rock-salt barium monoselenide was studied in r²SCAN, where its density equals 4.896 g/cm³, its mean distance to the nearest neighbour equals 3.323 Å, its lattice constant a equals 6.645 Å and its mean distance from the Se site to its 6 nearest neighbours equals 3.323 Å. In the lab, it shows a density of 5.02 g/cm³ (B1) and a = 6.6 Å (cubic, 298 K). SnIn2 [Fm-3m] was studied in PBEsol, where its density equals 6.431 g/cm³, its mean distance to the nearest neighbour equals 3.080 Å, its lattice constant a equals 7.112 Å and its mean distance from the Sn site to its 8 nearest neighbours equals 3.080 Å.